First-principles data

crystal  theory  closest C(ads)–Rh(surf) contact [Å]  closest O(ads)–Rh(surf) contact [Å]  longest intra-adsorbate C-C bond length [Å]  length of the longest C-H bond within the adsorbed species [Å]  internal C-O bond length of the adsorbate [Å]
CCHCHCCHO_ads on rhodium (211)  rev-vdW-DF2  1.99  2.03  1.46  1.11  1.30